Simulation summary

compound; system; theory; result
gaseous InBr3(thf); name: tribromo(tetrahydrofuran)indium; ωB97X-D3(BJ); "shortest In–Br bond length (central atom to ligand) 2.442 Å; maximum centre-to-ligand In–Br distance 2.460 Å; r(In-O) 2.218 Å; smallest Br–In–Br valence angle 117 degrees; largest Br–In–Br bond angle 121 degrees; θ_min(Br–In–O) 95 degrees"
gaseous InBr3(OMe2)⁻; doublet, in loosely held pieces, anion of: tribromo(dimethyl ether)indium; ωB97X-D3(BJ); "minimum interatomic separation between In and Br 2.561 Å; r(In-O) 4.922 Å"
gaseous InBr3(OMe2)⁺; doublet, cation of: tribromo(dimethyl ether)indium; ωB97X-D3(BJ); "shortest In–Br bond length (central atom to ligand) 2.379 Å; maximum centre-to-ligand In–Br distance 2.523 Å; r(In-O) 2.145 Å; smallest Br–In–Br valence angle 71 degrees; largest Br–In–Br bond angle 133 degrees; θ_min(Br–In–O) 102 degrees"